C18H16S2 (space group P21/c), at 3 GPa by optB88-vdW → calculated band gap 2.41 eV